{"compound": "Ar at the Σ5 symmetric tilt grain boundary with [001] tilt axis and (310) GB plane in bcc Mo", "system": "one segregated atom for every 0.78 nm² of boundary", "method": "r2SCAN meta-GGA", "remark": "not checked against measurements", "solute segregation energy at the as-cleaved fracture surface, no redistribution to more stable sites, relative to a substitutional site in bulk Mo (negative means attraction to the surface) [eV]": -8.38}